compound; symmetry; functional; result
CdSiAsP; I2₁2₁2₁, no. 24; r2SCAN+rVV10; "density 4.58 g/cm³; energy above competing phases 6 meV/atom; cohesive energy 3.42 eV/atom"
Ti₂BN; Cmcm, no. 63; r2SCAN+rVV10; "density 4.99 g/cm³; energy above competing phases 18 meV/atom; cohesive energy 6.73 eV/atom; states at Fermi level 0.34 per eV per atom"
HfZr4C4; I4/m; r2SCAN; "density 7.54 g/cm³; energy above competing phases 37 meV/atom; cohesive energy 7.56 eV/atom; states at Fermi level 0.24 per eV per atom"
La₂Pt₃Ge; R3̄m, no. 166; r2SCAN; "density 12.97 g/cm³; energy above competing phases 132 meV/atom; cohesive energy 5.85 eV/atom; states at Fermi level 0.55 per eV per atom"